Calculated properties

ordered Sr0.5Ca0.5Au2Zn in R-3m | r²SCAN | average Sr Bader charge: 1.44 e | average Ca Bader charge: 1.46 e | average Au Bader charge: -0.93 e | average Zn Bader charge: 0.40 e
VCo2Ni5 in Fmm2 | r²SCAN | average V Bader charge: 1.10 e | average Co Bader charge: 0.10 e | average Ni Bader charge: -0.26 e
CoPtTaO6 in P42nm | r2SCAN+U | average Co Bader charge: 1.59 e | average Pt Bader charge: 1.71 e | average Ta Bader charge: 3.04 e | average O Bader charge: -1.06 e
AgBiMo4O14 in I4 | r²SCAN | average Ag Bader charge: 0.83 e | average Bi Bader charge: 2.22 e | average Mo Bader charge: 2.72 e | average O Bader charge: -1.00 e
CsLi2BS3 in Pnma | r²SCAN | average Cs Bader charge: 0.84 e | average Li Bader charge: 0.88 e | average B Bader charge: 1.74 e | average S Bader charge: -1.45 e
CoRh2 in P4/nmm | r²SCAN | average Co Bader charge: 0.19 e | average Rh Bader charge: -0.09 e
Hf2TiCu4Si4 in Immm | r²SCAN | average Hf Bader charge: 1.60 e | average Ti Bader charge: 1.35 e | average Cu Bader charge: -0.45 e | average Si Bader charge: -0.69 e
Sc6ReO12 in R-3 | r²SCAN | average Sc Bader charge: 2.11 e | average Re Bader charge: 2.90 e | average O Bader charge: -1.30 e
CaIrGa5 in P4/mmm | r²SCAN | average Ca Bader charge: 1.26 e | average Ir Bader charge: -1.45 e | average Ga Bader charge: 0.04 e
LaRuGa6 in P4/mmm | r²SCAN | average La Bader charge: 1.44 e | average Ru Bader charge: -0.96 e | average Ga Bader charge: -0.08 e
Zr2CuZn in P4/mmm | r²SCAN | average Zr Bader charge: 1.15 e | average Cu Bader charge: -1.21 e | average Zn Bader charge: -1.10 e
Pd2Pt9Cu in P4/mmm | r²SCAN | average Pd Bader charge: 0.19 e | average Pt Bader charge: -0.10 e | average Cu Bader charge: 0.50 e